DFT results

1. amorphous 1:3:6 indium-gallium-zinc oxide, O atom (of those within 4 Å) whose 1s level changes most at an O vacancy holding one H (charge +1): HSE06 ΔSCF on r2SCAN geometries (remark: not checked against measurements; a learned potential made the glass; some sites include a lasting rearrangement of the glass) 1σ scatter in ΔEB(O 1s) over 12 sites 0.44 eV
2. amorphous 1:3:2 indium-gallium-zinc oxide, hydroxyl's O at interstitial H (charge +1): HSE06 ΔSCF on r2SCAN geometries (remark: a learned potential made the glass) 1σ scatter in ΔEB(O 1s) over 21 sites 0.39 eV